Relaxed structures from a DFT study of these cases:
- the reaction Zr(CH3CN)* + CH3CN(g) → Zr(CH3CN)2* at a top Zr atom (originally bonded to 6 F) on β-ZrF4(100)
- the reaction Zr(CH3CN)2* + 4 F* → Zr vacancy + ZrF4(CH3CN)2(g) at a top Zr atom (originally bonded to 6 F) on β-ZrF4(100)
- the reaction Zr* + 4 F* → Zr vacancy + ZrF4(g) at a top Zr atom (originally bonded to 6 F) on β-ZrF4(100)
- the reaction Zr* + 4 F* + 2 CH3CN(g) → Zr vacancy + ZrF4(CH3CN)2(g) at a top Zr atom (originally bonded to 6 F) on β-ZrF4(100)
- the etch reaction ZrF4(s) + 2 CH3CN(g) → ZrF4(CH3CN)2(g) of bulk ZrF4 (C2/c)
- a top Zr atom (originally bonded to 6 F) carrying 1 CH3CN on β-ZrF4(100)
- a top Zr atom (originally bonded to 6 F) carrying 2 CH3CN on β-ZrF4(100)

They can include metastable forms and reference structures, such as a clean host or a free molecule. Learned potentials proposed many of the starting structures, and made any amorphous part.

A slab (C4F128H6N2Zr32), relaxed in r2SCAN+rVV10 with the first 54 atoms held:
172
Lattice="12.5928 0 0 3.1541 12.1914 0 0 0 32.5" pbc="T T F"
F 8.293 0.229 6.013
F 3.203 1.425 6
F 3.574 6.325 6.014
F 11.076 7.521 6
F 10.513 4.226 6.604
F 6.764 6.041 6.618
F 5.794 10.322 6.604
F 14.638 12.137 6.618
F 1.495 4.386 6.896
F 9.369 10.482 6.896
F 5.878 0.895 7.079
F 13.751 6.991 7.079
F 4.005 3.724 7.285
F 11.879 9.819 7.285
Zr 4.113 1.719 7.613
Zr 2.83 5.574 7.57
Zr 11.987 7.815 7.613
Zr 10.704 11.67 7.57
F 10.845 2.102 8.087
F 6.126 8.197 8.088
F 8.74 5.354 8.188
F 4.021 11.45 8.188
F 11.486 5.972 8.32
F 6.767 12.068 8.32
F 4.787 5.819 8.4
F 12.66 11.915 8.4
Zr 11.532 0.152 8.48
Zr 10.416 4.125 8.471
Zr 6.812 6.248 8.48
Zr 5.697 10.221 8.471
F 7.436 0.999 9.049
F 2.662 2.151 9
F 2.717 7.094 9.049
F 10.536 8.247 9.001
F 0.376 1.393 9.327
F 5.309 2.244 9.284
F 8.855 3.015 9.265
F 12.305 3.808 9.312
F 6.688 4.335 9.289
F 8.249 7.488 9.327
F 13.182 8.34 9.285
F 4.135 9.111 9.265
F 7.586 9.904 9.312
F 14.561 10.431 9.289
F 2.225 4.56 9.396
F 10.1 10.656 9.396
F 10.72 0.757 10.428
Zr 7.088 2.545 10.386
Zr 1.327 2.974 10.4
F 10.132 5.055 10.414
F 6.001 6.853 10.428
Zr 2.369 8.641 10.386
Zr 9.201 9.069 10.4
F 5.413 11.15 10.414
F 1.832 1.196 11.445
F 14.087 7.049 11.444
F 9.709 7.283 11.446
F 6.217 0.959 11.458
F 8.642 1.649 11.492
F 3.093 3.338 11.501
F 8.026 4.057 11.458
F 13.4 4.643 11.543
F 3.919 7.734 11.487
F 10.956 9.433 11.503
F 13.485 9.574 11.539
F 3.305 10.15 11.462
F 8.666 10.748 11.534
F 12.278 2.463 11.562
F 5.62 3.473 11.56
F 7.572 8.552 11.566
Zr 9.382 5.39 12.343
Zr 4.663 11.489 12.341
F 12.21 0.098 12.367
Zr 10.609 1.464 12.369
F 10.286 3.486 12.396
F 7.496 6.195 12.368
Zr 5.883 7.562 12.367
F 5.577 9.581 12.355
F 12.955 11.785 12.742
F 5.101 5.68 12.764
F 11.392 5.679 12.779
F 6.666 11.777 12.782
F 2.704 5.183 13.134
F 12.481 7.881 13.145
F 10.559 11.259 13.132
F 4.611 1.781 13.171
Zr 4.3 3.811 13.176
Zr 13.41 5.99 13.159
Zr 12.18 9.912 13.173
Zr 8.679 12.074 13.162
F 1.498 0.67 13.961
F 6.908 1.223 14.01
F 9.291 1.783 13.987
F 13.101 4.059 14.045
F 8.602 4.329 14.024
F 9.384 6.75 13.962
F 2.177 7.353 13.993
F 4.577 7.902 13.973
F 14.107 9.752 14.025
F 8.373 10.13 14.021
F 3.945 10.43 14.007
F 11.802 1.872 14.081
F 2.677 2.856 14.075
F 6.223 3.629 14.078
F 7.084 7.975 14.07
F 10.558 8.923 14.073
F 4.842 0.157 15.11
Zr 7.818 2.711 15.126
F 4.195 4.636 15.12
F 12.723 6.3 15.105
Zr 8.847 8.402 15.127
Zr 3.101 8.862 15.133
F 12.05 10.713 15.109
Zr 0.962 2.304 15.163
F 9.596 3.214 16.097
F 2.633 1.478 16.215
F 6.041 2.194 16.202
F 8.027 6.758 16.17
F 3.503 7.05 16.204
F 13.918 8.341 16.205
F 4.873 9.222 16.171
F 9.754 9.998 16.236
F 0.223 0.68 16.268
F 8.267 0.963 16.269
F 1.907 3.926 16.262
F 10.442 7.527 16.253
F 15.293 10.441 16.352
F 12.192 3.105 16.451
F 7.449 9.164 16.464
F 7.383 4.202 16.551
Zr 4.49 1.103 17.046
Zr 3.363 5.153 17.02
Zr 12.366 7.229 17.016
Zr 11.225 11.217 17.061
F 11.506 5.363 17.161
F 5.408 5.723 17.245
F 6.697 11.467 17.229
F 11.912 9.251 17.344
F 13.253 11.595 17.308
F 4.106 3.214 17.371
F 14.113 6.098 17.438
F 9.357 12.153 17.413
Zr 10.651 3.567 17.917
Zr 7.35 5.744 17.909
F 11.071 1.552 18.024
Zr 6.02 9.543 17.97
Zr 15.202 11.866 18.014
F 9.302 5.362 18.2
F 4.433 10.889 18.273
F 7.175 7.667 18.463
F 9.01 2.946 18.706
F 4.723 8.295 18.669
N 1.034 1.269 18.8
N 14.639 9.714 18.838
F 4.354 1.173 18.935
F 3.426 5.208 18.927
F 12.243 7.212 18.913
F 11.222 11.216 18.942
F 11.771 3.858 19.439
C 14.694 8.813 19.549
C 1.583 1.94 19.554
F 6.824 5.015 19.566
F 6.844 10.113 19.576
F 14.844 12.031 19.874
H 1.837 6.798 19.974
H 3.121 3.24 20.073
C 2.244 2.771 20.519
C 2.2 7.704 20.456
H 3.249 7.57 20.723
H 1.544 3.539 20.852
H 14.193 7.909 21.343
H 2.557 2.154 21.362

A slab (C4F128H6N2Zr32), relaxed in r2SCAN+rVV10 with the first 54 atoms held:
172
Lattice="12.5928 0 0 3.1541 12.1914 0 0 0 32.5" pbc="T T F"
F 8.293 0.229 6.013
F 3.203 1.425 6
F 3.574 6.325 6.014
F 11.076 7.521 6
F 10.513 4.226 6.604
F 6.764 6.041 6.618
F 5.794 10.322 6.604
F 14.638 12.137 6.618
F 1.495 4.386 6.896
F 9.369 10.482 6.896
F 5.878 0.895 7.079
F 13.751 6.991 7.079
F 4.005 3.724 7.285
F 11.879 9.819 7.285
Zr 4.113 1.719 7.613
Zr 2.83 5.574 7.57
Zr 11.987 7.815 7.613
Zr 10.704 11.67 7.57
F 10.845 2.102 8.087
F 6.126 8.197 8.088
F 8.74 5.354 8.188
F 4.021 11.45 8.188
F 11.486 5.972 8.32
F 6.767 12.068 8.32
F 4.787 5.819 8.4
F 12.66 11.915 8.4
Zr 11.532 0.152 8.48
Zr 10.416 4.125 8.471
Zr 6.812 6.248 8.48
Zr 5.697 10.221 8.471
F 7.436 0.999 9.049
F 2.662 2.151 9
F 2.717 7.094 9.049
F 10.536 8.247 9.001
F 0.376 1.393 9.327
F 5.309 2.244 9.284
F 8.855 3.015 9.265
F 12.305 3.808 9.312
F 6.688 4.335 9.289
F 8.249 7.488 9.327
F 13.182 8.34 9.285
F 4.135 9.111 9.265
F 7.586 9.904 9.312
F 14.561 10.431 9.289
F 2.225 4.56 9.396
F 10.1 10.656 9.396
F 10.72 0.757 10.428
Zr 7.088 2.545 10.386
Zr 1.327 2.974 10.4
F 10.132 5.055 10.414
F 6.001 6.853 10.428
Zr 2.369 8.641 10.386
Zr 9.201 9.069 10.4
F 5.413 11.15 10.414
F 6.203 0.957 11.445
F 14.094 7.051 11.45
F 9.714 7.283 11.445
F 1.834 1.198 11.451
F 8.639 1.644 11.496
F 3.097 3.342 11.497
F 8.028 4.054 11.464
F 13.403 4.641 11.55
F 3.923 7.737 11.484
F 10.956 9.437 11.498
F 13.486 9.582 11.537
F 3.308 10.151 11.455
F 8.664 10.746 11.531
F 12.279 2.463 11.564
F 5.621 3.469 11.561
F 7.575 8.549 11.569
Zr 9.385 5.391 12.341
Zr 4.663 11.486 12.341
F 12.211 0.096 12.361
Zr 10.612 1.463 12.369
F 10.287 3.484 12.39
F 7.498 6.193 12.368
Zr 5.883 7.562 12.369
F 5.584 9.583 12.357
F 5.1 5.68 12.76
F 11.39 5.672 12.782
F 6.668 11.782 12.786
F 12.956 11.788 12.752
F 2.705 5.194 13.135
F 12.471 7.88 13.122
F 10.558 11.26 13.132
F 4.611 1.786 13.189
Zr 4.294 3.816 13.174
Zr 13.406 5.993 13.171
Zr 12.179 9.909 13.166
Zr 8.682 12.075 13.154
F 1.496 0.651 13.973
F 6.924 1.252 13.956
F 9.311 1.796 13.996
F 8.622 4.335 14.033
F 9.39 6.753 13.961
F 2.165 7.359 14.007
F 4.568 7.898 13.966
F 14.088 9.741 14.036
F 8.37 10.118 14.013
F 3.927 10.419 13.987
F 11.817 1.857 14.086
F 2.655 2.855 14.05
F 6.228 3.654 14.066
F 13.105 4.077 14.06
F 7.083 7.959 14.078
F 10.559 8.926 14.073
F 4.904 0.148 15.11
Zr 7.809 2.718 15.104
F 4.182 4.614 15.123
F 12.712 6.336 15.111
Zr 8.852 8.399 15.127
Zr 3.099 8.861 15.142
F 12.034 10.71 15.105
Zr 0.972 2.298 15.164
F 4.872 9.236 16.139
F 8.239 0.955 16.232
F 2.682 1.473 16.188
F 6.044 2.193 16.173
F 9.551 3.195 16.151
F 8.056 6.74 16.178
F 3.505 7.04 16.194
F 9.738 10.018 16.236
F 1.916 3.881 16.294
F 10.456 7.557 16.266
F 13.948 8.371 16.262
F 15.29 10.508 16.3
F 0.321 0.718 16.359
F 12.172 3.151 16.391
F 7.353 4.204 16.539
F 7.447 9.127 16.468
Zr 4.509 1.107 17.042
Zr 3.354 5.151 17.037
Zr 11.22 11.221 17.039
Zr 12.383 7.249 17.054
F 11.494 5.385 17.182
F 6.78 11.455 17.193
F 13.232 11.632 17.239
F 5.395 5.736 17.253
F 4.137 3.213 17.374
F 14.099 6.075 17.413
F 11.913 9.28 17.373
F 9.381 12.18 17.453
F 11.122 1.562 17.919
Zr 10.683 3.569 17.902
Zr 7.332 5.744 17.898
Zr 6.01 9.56 17.957
Zr 15.169 11.797 18.013
F 9.275 5.286 18.189
F 4.509 10.99 18.151
F 7.147 7.649 18.483
F 4.682 8.358 18.621
F 14.777 10.122 18.829
F 4.312 1.17 18.935
F 9.149 2.88 18.875
F 3.413 5.166 18.931
F 12.219 7.213 18.932
F 11.244 11.289 18.942
N 0.793 1.061 19.212
F 11.853 3.807 19.402
F 6.853 4.911 19.527
F 6.849 10.125 19.562
C 1.4 1.85 19.785
N 10.844 0.116 19.984
H 3.118 2.978 20.046
C 2.137 2.849 20.503
H 1.586 3.789 20.466
C 9.916 0.432 20.583
H 8.327 1.717 20.793
H 8.019 0.037 21.304
C 8.747 0.849 21.305
H 2.262 2.529 21.538
H 9.012 1.116 22.327

A slab (C4F128H6N2Zr32), relaxed in r2SCAN+rVV10 with the first 54 atoms held:
172
Lattice="12.5928 0 0 3.1541 12.1914 0 0 0 32.5" pbc="T T F"
F 8.293 0.229 6.013
F 3.203 1.425 6
F 3.574 6.325 6.014
F 11.076 7.521 6
F 10.513 4.226 6.604
F 6.764 6.041 6.618
F 5.794 10.322 6.604
F 14.638 12.137 6.618
F 1.495 4.386 6.896
F 9.369 10.482 6.896
F 5.878 0.895 7.079
F 13.751 6.991 7.079
F 4.005 3.724 7.285
F 11.879 9.819 7.285
Zr 4.113 1.719 7.613
Zr 2.83 5.574 7.57
Zr 11.987 7.815 7.613
Zr 10.704 11.67 7.57
F 10.845 2.102 8.087
F 6.126 8.197 8.088
F 8.74 5.354 8.188
F 4.021 11.45 8.188
F 11.486 5.972 8.32
F 6.767 12.068 8.32
F 4.787 5.819 8.4
F 12.66 11.915 8.4
Zr 11.532 0.152 8.48
Zr 10.416 4.125 8.471
Zr 6.812 6.248 8.48
Zr 5.697 10.221 8.471
F 7.436 0.999 9.049
F 2.662 2.151 9
F 2.717 7.094 9.049
F 10.536 8.247 9.001
F 0.376 1.393 9.327
F 5.309 2.244 9.284
F 8.855 3.015 9.265
F 12.305 3.808 9.312
F 6.688 4.335 9.289
F 8.249 7.488 9.327
F 13.182 8.34 9.285
F 4.135 9.111 9.265
F 7.586 9.904 9.312
F 14.561 10.431 9.289
F 2.225 4.56 9.396
F 10.1 10.656 9.396
F 10.72 0.757 10.428
Zr 7.088 2.545 10.386
Zr 1.327 2.974 10.4
F 10.132 5.055 10.414
F 6.001 6.853 10.428
Zr 2.369 8.641 10.386
Zr 9.201 9.069 10.4
F 5.413 11.15 10.414
F 1.845 1.206 11.44
F 14.179 6.987 11.386
F 6.209 0.97 11.471
F 8.617 1.623 11.494
F 3.07 3.393 11.518
F 5.603 3.5 11.538
F 8.01 4.054 11.467
F 13.366 4.664 11.497
F 9.703 7.263 11.468
F 3.945 7.747 11.467
F 10.97 9.464 11.461
F 3.327 10.149 11.464
F 8.634 10.744 11.538
F 12.288 2.444 11.585
F 7.574 8.539 11.57
F 13.539 9.507 11.637
Zr 5.879 7.574 12.347
Zr 4.666 11.494 12.329
F 12.203 0.079 12.373
Zr 10.574 1.408 12.374
F 10.24 3.423 12.357
Zr 9.372 5.375 12.353
F 7.479 6.188 12.389
F 5.601 9.602 12.361
F 12.915 11.728 12.72
F 5.085 5.701 12.782
F 12.327 7.756 12.816
F 6.653 11.838 12.753
F 11.346 5.555 12.882
Zr 13.382 6.01 13.069
F 10.522 11.23 13.118
F 4.648 1.814 13.172
Zr 4.312 3.83 13.169
F 2.684 5.227 13.226
Zr 8.671 12.067 13.167
Zr 12.141 9.814 13.29
F 10.273 8.914 13.799
F 13.07 3.999 13.917
F 2.059 7.512 13.912
F 4.527 7.931 13.925
F 1.476 0.693 13.956
F 9.264 1.756 14.019
F 2.679 2.847 14.015
F 6.267 3.626 14.038
F 8.63 4.3 14.046
F 9.334 6.696 14.019
F 3.997 10.459 14.037
F 6.898 1.169 14.106
F 11.758 1.827 14.107
F 7.027 7.982 14.075
F 14.146 9.894 14.088
F 8.221 10.196 14.066
F 12.872 6.199 15.05
F 12.27 8.621 15.045
F 4.754 0.224 15.103
Zr 0.958 2.375 15.05
Zr 7.804 2.716 15.137
F 4.239 4.535 15.143
Zr 8.788 8.419 15.097
Zr 3.087 8.875 15.087
F 11.962 11.04 15.074
F 3.531 6.951 16.019
F 9.594 3.225 16.146
F 9.759 10.06 16.108
F 2.58 1.535 16.207
F 5.977 2.241 16.208
F 1.883 3.956 16.153
F 7.906 6.78 16.157
F 4.827 9.189 16.185
F 0.282 0.757 16.29
F 10.301 7.611 16.318
F 15.301 10.562 16.332
F 8.229 1.091 16.418
F 12.19 3.129 16.411
F 14.217 8.412 16.522
F 7.454 9.195 16.512
F 7.368 4.196 16.59
Zr 12.374 7.389 16.77
Zr 4.427 1.142 17.013
Zr 3.302 5.167 16.991
F 11.487 5.489 17.021
Zr 11.157 11.285 17.017
F 6.625 11.48 17.168
F 5.354 5.71 17.315
F 14.073 6.099 17.329
F 13.26 11.645 17.271
F 4.025 3.227 17.415
F 11.905 9.408 17.382
F 9.264 12.149 17.396
Zr 15.174 11.966 17.805
Zr 10.717 3.73 17.854
Zr 7.314 5.78 17.892
Zr 5.976 9.6 17.95
F 11.106 1.579 18.056
F 9.295 5.431 18.116
F 4.383 11.012 18.159
F 7.014 7.697 18.467
F 12.269 7.355 18.689
F 4.574 8.488 18.71
F 4.177 1.133 18.905
F 9.245 3.084 18.9
F 3.301 5.244 18.911
F 11.255 11.451 18.906
F 12.025 3.903 19.247
N 0.609 0.962 19.386
N 14.623 10.401 19.356
F 6.919 5.063 19.596
F 6.755 10.191 19.574
H 14.222 7.323 19.682
C 14.646 9.339 19.803
C 1.293 1.721 19.912
H 2.415 3.465 19.891
C 2.101 8.027 20.371
H 3.145 7.751 20.519
C 2.137 2.665 20.582
H 3.044 2.162 20.918
H 14.143 8.019 21.312
H 1.59 3.098 21.42

A slab (C4F128H6N2Zr32), relaxed in r2SCAN+rVV10 with the first 54 atoms held:
172
Lattice="12.5928 0 0 3.1541 12.1914 0 0 0 32.5" pbc="T T F"
F 8.293 0.229 6.013
F 3.203 1.425 6
F 3.574 6.325 6.014
F 11.076 7.521 6
F 10.513 4.226 6.604
F 6.764 6.041 6.618
F 5.794 10.322 6.604
F 14.638 12.137 6.618
F 1.495 4.386 6.896
F 9.369 10.482 6.896
F 5.878 0.895 7.079
F 13.751 6.991 7.079
F 4.005 3.724 7.285
F 11.879 9.819 7.285
Zr 4.113 1.719 7.613
Zr 2.83 5.574 7.57
Zr 11.987 7.815 7.613
Zr 10.704 11.67 7.57
F 10.845 2.102 8.087
F 6.126 8.197 8.088
F 8.74 5.354 8.188
F 4.021 11.45 8.188
F 11.486 5.972 8.32
F 6.767 12.068 8.32
F 4.787 5.819 8.4
F 12.66 11.915 8.4
Zr 11.532 0.152 8.48
Zr 10.416 4.125 8.471
Zr 6.812 6.248 8.48
Zr 5.697 10.221 8.471
F 7.436 0.999 9.049
F 2.662 2.151 9
F 2.717 7.094 9.049
F 10.536 8.247 9.001
F 0.376 1.393 9.327
F 5.309 2.244 9.284
F 8.855 3.015 9.265
F 12.305 3.808 9.312
F 6.688 4.335 9.289
F 8.249 7.488 9.327
F 13.182 8.34 9.285
F 4.135 9.111 9.265
F 7.586 9.904 9.312
F 14.561 10.431 9.289
F 2.225 4.56 9.396
F 10.1 10.656 9.396
F 10.72 0.757 10.428
Zr 7.088 2.545 10.386
Zr 1.327 2.974 10.4
F 10.132 5.055 10.414
F 6.001 6.853 10.428
Zr 2.369 8.641 10.386
Zr 9.201 9.069 10.4
F 5.413 11.15 10.414
F 6.165 0.954 11.433
F 3.132 3.304 11.438
F 9.725 7.296 11.441
F 1.8 1.191 11.487
F 8.626 1.638 11.502
F 12.231 2.459 11.455
F 8.014 4.062 11.467
F 14.12 7.053 11.461
F 3.932 7.752 11.481
F 10.956 9.47 11.511
F 13.495 9.597 11.535
F 3.307 10.169 11.46
F 8.687 10.741 11.548
F 5.626 3.443 11.585
F 13.391 4.602 11.596
F 7.563 8.557 11.56
F 10.262 3.492 12.344
Zr 9.388 5.401 12.335
F 12.205 0.105 12.429
Zr 10.621 1.477 12.365
F 7.509 6.206 12.363
Zr 5.885 7.554 12.369
F 5.574 9.582 12.396
Zr 4.662 11.478 12.36
F 5.126 5.67 12.757
F 11.391 5.659 12.775
F 6.677 11.787 12.805
F 12.962 11.786 12.783
F 2.735 5.23 12.994
Zr 4.26 3.813 13.149
F 12.492 7.883 13.069
Zr 13.398 5.989 13.184
Zr 12.187 9.902 13.173
F 10.571 11.276 13.219
Zr 8.7 12.085 13.158
F 4.586 1.787 13.287
F 6.959 1.363 13.836
F 11.968 2.147 13.88
F 2.503 2.867 13.881
F 1.495 0.584 14.032
F 9.39 1.823 14.023
F 8.664 4.335 14.048
F 9.388 6.766 13.955
F 4.512 7.847 13.956
F 14.132 9.652 14.037
F 8.354 10.103 14.001
F 3.909 10.392 14.028
F 6.193 3.71 14.104
F 7.046 7.967 14.08
F 10.57 8.917 14.072
F 2.13 7.223 14.185
F 13.205 4.267 14.253
Zr 7.796 2.751 15.082
F 4.052 4.578 15.082
F 12.472 6.474 15.087
Zr 8.831 8.41 15.142
F 12.114 10.612 15.143
F 5.148 0.103 15.152
Zr 1.003 2.255 15.191
Zr 3.122 8.804 15.163
F 12.137 0.575 15.693
F 2.946 1.426 15.858
F 8.198 0.88 16.103
F 8.031 6.742 16.133
F 4.943 9.218 16.077
F 6.105 2.219 16.216
F 9.787 10.084 16.216
F 9.518 3.016 16.261
F 12.047 3.248 16.258
F 3.54 7.067 16.325
F 10.425 7.654 16.309
F 13.93 8.392 16.297
F 1.946 3.732 16.352
F 7.435 4.279 16.484
F 7.521 9.137 16.536
F 2.76 10.359 16.494
Zr 4.559 1.086 17.041
Zr 12.357 7.295 17.003
Zr 11.266 11.243 17.027
Zr 3.362 5.094 17.056
F 6.814 11.43 17.116
F 13.317 11.695 17.138
F 0.941 1.533 17.249
F 11.234 5.493 17.246
F 14.006 5.985 17.166
F 5.351 5.544 17.276
F 4.142 3.152 17.398
F 11.938 9.295 17.488
F 6.289 0.014 17.558
Zr 15.332 12.127 17.618
Zr 10.794 3.619 17.81
Zr 5.942 9.612 17.929
Zr 7.418 5.777 17.968
F 4.538 11.267 17.977
F 10.942 1.602 18.142
F 6.51 7.613 18.263
F 9.026 4.206 18.502
F 8.935 6.738 18.649
F 4.339 8.867 18.694
F 4.178 1.088 18.911
F 3.162 5.098 18.942
F 12.444 7.155 18.907
F 11.439 11.393 18.928
N 14.529 10.716 19.239
F 11.879 3.791 19.369
F 6.844 10.118 19.522
F 6.702 5.018 19.554
N 0.361 0.819 19.664
C 13.87 10.121 19.967
C 1.075 1.545 20.198
H 1.766 3.475 20.44
H 3.003 2.197 20.523
H 13.087 8.329 20.638
H 12.002 9.73 20.719
C 1.985 2.471 20.809
C 13.029 9.393 20.87
H 1.881 2.447 21.893
H 13.338 9.579 21.899
